Simulation summary

crystal  space group  case  functional  remark  result
NbV2Ga2  P4/mbm  Ti substituting for V, 1 in 12  HSE06  -  density of states within about 0.4 eV of the Fermi level 0.410 states/eV per atom
CPRu2Y  C2/c  -  HSE06  -  density of states within about 0.4 eV of the Fermi level 0.268 states/eV per atom
GeTaTi  I4/mmm  tantalum-site niobium, 1 in 10  r²SCAN-L  -  density of states within about 0.4 eV of the Fermi level 0.623 states/eV per atom
CoCu2In6Ni6  R-3  -  PBEsol  -  density of states within about 0.4 eV of the Fermi level 0.729 states/eV per atom; spin polarisation near the Fermi level -26.48 %; largest spin moment on one atom 1.809 μB; energy of mixing from Ni2CuIn2 and Ni2CoIn2 in the P-3m1 structure -1.660 meV/atom
BaRh6Ge4  P-6m2  -  r2SCAN  -  density of states within about 0.4 eV of the Fermi level 0.399 states/eV per atom
Ca5SbZn2  Fmmm  neutral calcium vacancy defect (14-fold site), 32-atom cell  LDA  -  density of states within about 0.4 eV of the Fermi level 0.856 states/eV per atom
O4TiW  Pmc21  oxygen-site fluorine (next to 2 W), 1 in 16  optB88-vdW  doubtful: the average over energy may be far from the value at the Fermi level itself, and can even change the other way  density of states within about 0.4 eV of the Fermi level 0.372 states/eV per atom
PdAgF6  P-1  -  SOGGA  doubtful: the average over energy may be far from the value at the Fermi level itself, and can even change the other way  density of states within about 0.4 eV of the Fermi level 0.571 states/eV per atom
Hf3Pd2Si4  C2/m  -  rMS-RPBEl  -  density of states within about 0.4 eV of the Fermi level 0.360 states/eV per atom
Ca4In2O  I41/amd  Mg substituting for Ca (13-fold site), 1 in 16  SG4  -  density of states within about 0.4 eV of the Fermi level 0.329 states/eV per atom
Ba2NiRh  R3m  -  SOGGA  -  density of states within about 0.4 eV of the Fermi level 1.076 states/eV per atom; largest spin moment on one atom 0.000 μB
As2GeLa4  I-42d  germanium-site lead, 1 in 4  PBEsol  -  density of states within about 0.4 eV of the Fermi level 0.775 states/eV per atom
Ge2La5Sb  Fmmm  -  HISS  -  density of states within about 0.4 eV of the Fermi level 0.945 states/eV per atom
CuMn2Sn2  P2/c  tin-site antimony (6-fold site), 1 in 12  PBEsol  -  density of states within about 0.4 eV of the Fermi level 0.612 states/eV per atom; spin polarisation near the Fermi level -5.69 %; net spin moment of the cell 26.1 μB; largest spin moment on one atom 2.519 μB
CaPd2Sc2  P4/mbm  -  LDA  -  density of states within about 0.4 eV of the Fermi level 0.863 states/eV per atom
Ag4CuIn  P3m1  -  r2SCAN  -  density of states within about 0.4 eV of the Fermi level 0.267 states/eV per atom